DFT results

crystal & space group & theory & result \\
\hline
Ga2Sn & I4/mmm & r2SCAN & electrons per atom (filled shells, Ga 4s) 1.3; band centre from the Fermi level (filled shells, Ga 4s) -5.12 eV; electrons per atom (filled shells, Ga 4p) 1.8; band centre from the Fermi level (filled shells, Ga 4p) -4.33 eV; electrons per atom (filled shells, Sn 5s) 1.5; band centre from the Fermi level (filled shells, Sn 5s) -6.42 eV \\
B4 Mn1 Mo1 V2 & No. 25 & r2SCAN & mean Bader charge (V) 1.18 e; mean Bader charge (Mo) 0.61 e; mean Bader charge (Mn) 0.65 e; mean Bader charge (B) -0.90 e \\
BaCeCl4 & C2/c & r2SCAN+U & net magnetic moment 0.00 μB/atom \\
trigonal HfTi$_{3}$Sn$_{2}$C$_{2}$ & P3m1 & r2SCAN & plasma frequency 4.60 eV; rms Fermi velocity 5.51 ×10⁵ m/s; resistivity times mean free path 13.7 ×10⁻¹⁶ Ω m²; lowest plasma frequency 3.05 eV; highest plasma frequency 5.21 eV; resistivity times mean free path along best axis 10.7 ×10⁻¹⁶ Ω m² \\